First-principles data

orthorhombic CSe2 (Cmce, no. 64) (under 3 GPa pressure) was studied in rVV10, where its relative enthalpy ΔH vs. the P42/mnm polymorph equals -45.78 meV atom⁻¹.

tetragonal Mn3Pt (P-4m2, no. 115) (under biaxial strain of +4.5% in the (100) plane) was studied in DFT (PBEsol), where its magnetization M equals 0.00 μB/atom.

Within DFT (PBEsol), tetragonal PdNi2Zn (P4/mmm, no. 123) is found to have a lowest ω_opt(Γ) (< 0 if imaginary) of 140.9 cm⁻¹.

Mn2Hf3Si4 (C2/m) was studied in DFT (r2SCAN), where its shortest Mn nearest-neighbour distance equals 2.243 Å and its longest Mn bond length in the first coordination shell equals 2.337 Å.

tetragonal Ca3Ag2Ga (P4/mmm, no. 123) was studied in DFT (r2SCAN) (remark: doubtful), where its elastic constant C11 equals 51.22 GPa, its elastic constant C12 equals 38.29 GPa and its elastic constant C33 equals 61.61 GPa.

Within SevenNet-l3i5 (machine-learned potential), Ni2CoCuIn2 (P3m1) (-3% biaxial strain in the (0001) plane) is found to have a mean atomic volume of 13.7 Å³ per atom.

Within DFT (PBEsol), Ti2AlN MAX phase (under biaxial strain of +1.5% in the (11-20) plane) is found to have a mean atomic volume of 13.2 Å³ per atom.

Within hybrid DFT (HSE06), tetragonal scheelite BiVO4 (I41/a) (+1.6% biaxial strain in the (001) plane, other dimensions held) is found to have a mean nearest-neighbor separation of 1.843 Å, a shortest O nearest-neighbour distance of 1.717 Å and a longest O bond length in the first coordination shell of 1.717 Å.

hexagonal YPd2Al (P63/mmc, no. 194) (under biaxial strain of +2% in the (0001) plane) was studied in r²SCAN+D3(BJ) (remark: doubtful), where its ΔE vs. the undeformed cell equals 8.677 meV atom⁻¹.

rhombohedral CuHfF6 (R-3, no. 148) was studied in TM, where its magnetization M equals 0.12 μB/atom.

Within DFT (r2SCAN), rhombohedral Sc4RhAu2Ga (R-3m, no. 166) is found to have an elastic constant C33 of 194.5 GPa, an elastic constant C44 of 35.28 GPa, a VRH Poisson's ratio of 0.347, a longitudinal sound velocity vl (polycrystalline) of 4.445 km s⁻¹, a polycrystalline shear wave velocity of 2.149 km s⁻¹ and a θD^el of 271.5 K.

orthorhombic Cu2ZnGeS4 (Ama2, no. 40) (under biaxial strain of +0.75% in the (100) plane) was studied in AM05, where its D(E) averaged from about 0.4 eV below to about 0.4 eV above EF equals 0.307 states/eV per atom.